Computed values

Within DFT-PBEsol, the (010) face of hafnium titanium carbide Hf2TiC3 (Immm) (6.8 Å film) is found to have a ⟨dNN⟩ of 2.202 Å, a film thickness (nucleus to nucleus) of 4.525 Å and a shortest nearest-neighbor distance of 2.116 Å.